crystal & functional & remark & result \\
\hline
gas-phase reaction Al(CH2CHCH2)Cl2 → AlHCl2 + CH2CCH2 & CCSD(T)//PBE0-D3(BJ) & the same calculation in ωB97M-V missed its lab check on main-group barriers; a bond opens before this saddle, over an unknown barrier & ΔH‡ at 298 K for one step 194.2 kJ mol⁻¹ \\
gas-phase reaction Bi(NHMe)3 → BiH(NHMe)2 + HN=CH2 & PBE0-D3(BJ) & not checked against measurements & enthalpy of activation, ΔH‡, at T = 298 K for one step 171.6 kJ mol⁻¹; entropy change from reactants to transition state at 298 K and 1 bar, one step -1 J/(mol K) \\
bimolecular gas-phase exchange In(CH$_3$)$_3$ + Si$_2$H$_6$ → InH(CH$_3$)$_2$ + CH$_3$SiH$_2$SiH$_3$ & ωB97M-V//ωB97X-D3(BJ) & not checked against measurements & singlet TS enthalpy relative to isolated reactants (T = 298 K) 117.5 kJ mol⁻¹ \\
reaction of WO$_2$Cl$_2$ with CH$_3$OH to form WO$_2$(CH$_3$O)Cl and HCl in the gas phase & r2SCAN-D4//ωB97X-D3(BJ) & the same calculation in ωB97M-V missed its lab check on activation energies & singlet TS enthalpy relative to isolated reactants (T = 298 K) 7.3 kJ mol⁻¹ \\